Simulation summary

crystal & space group & case & theory & result \\
\hline
Mg$_3$RhAl$_3$Si$_2$ & P-62m & - & PET-MAD-S 1.6 (machine-learned potential) & Hill shear modulus 44.23 GPa; VRH-averaged elastic modulus E 112.9 GPa; C$_{11}$ 139.0 GPa; C$_{12}$ 40.98 GPa; C$_{13}$ 69.80 GPa; C$_{33}$ 120.7 GPa \\
Sc$_6$Ir$_5$Pt & Cmmm & neutral antisite Sc on the Ir sublattice (Sc$_\text{Ir}$) (site 3 of 3), 36-atom simulation cell, with respect to the elemental phases & DFT-PBEsol & defect formation energy 2.25 eV \\